First-principles data

1. cubic InMgPtRh (space group F-43m, no. 216): r2SCAN meta-GGA lowest optical phonon at the zone centre (negative if imaginary) 123.2 cm⁻¹
2. tetragonal FeNiPt₂ (space group P4/mmm, no. 123), uniaxial [001] strain of -2.25%: HSE06 hybrid DFT volume 13.7 Å³ per atom
3. monoclinic ordered In₀.₂Al₀.₂Ga₀.₆P₀.₂As₀.₈ (space group Cm, no. 8): r2SCAN meta-GGA hole mass (harmonic mean over directions) 0.170 m_e, highest zone-centre vibration of the computed cell 408.7 cm⁻¹, energy of mixing from InAl4PAs4 and InGa4PAs4 in the Cm structure -1.980 meV/atom
4. trigonal Be₃Cd₃S₂Se₄ (space group P3m1, no. 156): r²SCAN+D3(BJ)-ATM (remark: without LO-TO splitting) highest zone-center phonon 606 cm⁻¹